DFT results

CsSnGaF6 (P1)
functional: HSE06
remark: doubtful: this method may have relaxed the cell to another structure than the given one
theoretical bandgap: 5.55 eV

ScNbRuFe (F-43m)
functional: r2SCAN
volume per atom: 15.2 A^3/atom